Compound  System  Theory  Remark  Result
CH3* → CH2* + H*, Al/Cu-terminated η2-CuAl(001), axes b < c < a  -  rev-vdW-DF2  this method missed its lab check  transition-state energy relative to the adsorbed reactant 1.75 eV
amorphous GaZnO_x (Ga/Zn = 2/1)  Zn atom (bonded to 4 O; 3.76 Å from the defect) at an O vacancy (charge 0; the missing O was bonded to 2 Ga and 2 Zn; nearest metals Zn at 2.1 Å, Ga at 2.2 Å, Ga at 2.2 Å, Zn at 2.3 Å and Ga at 3.5 Å)  r2SCAN  not checked against measurements; a learned potential made the glass; with the core hole its sign may differ  initial-state chemical shift of the Zn 1s binding energy from its mean in the defect-free film -0.22 eV; initial-state zinc 1s core-electron binding energy minus that of the same atom without the defect 0.32 eV
amorphous In-Zn oxide (In:Zn = 1:3)  O atom (bonded to 1 In and 3 Zn; 2.41 Å from the defect) at interstitial H (charge -1; as H on metal; nearest metals Zn at 1.6 Å, Zn at 1.7 Å, In at 3.0 Å, Zn at 3.0 Å and In at 3.1 Å)  r2SCAN  such values missed their lab check; a learned potential made the glass; the structure isn't a minimum in HSE06; usually not the lowest form at this charge  ¹⁷O quadrupole coupling C_Q (eQV_zz/h) -3.02 MHz; η (EFG) 0.57
bilayer of GaSe-type GaInS2 (S-Ga-In-S from the bottom) on HfSe2 in AbC AccA stacking  sites lettered from the bottom, anions in capitals, strained to a common lattice  rev-vdW-DF2  not checked against measurements  change in electrostatic potential from the bottom vacuum to the top vacuum -324.3 mV; interlayer shear mode of rigid layers 14.3 1/cm; out-of-plane rigid-layer mode frequency 28.2 1/cm